When an O atom (bonded to 2 In, 1 Ga and 1 Zn; 2.69 Å from the defect) at an O vacancy holding two H (charge +2; as one H on metal and a hydroxyl; the missing O was bonded to 2 In, 1 Ga and 1 Zn; nearest metals Ga at 1.9 Å, In at 2.2 Å, In at 2.6 Å, Zn at 2.6 Å and Zn at 3.5 Å) in low-density a-InGaZnO₄ model with ρ = 4.75 g·cm⁻³ is calculated with HSE06 on r2SCAN geometries (remark: such values missed their lab check; a learned potential made the glass; the sign means little, as η is near 1), the electric quadrupole coupling constant C_Q of the O-17 nucleus is -3.39 MHz.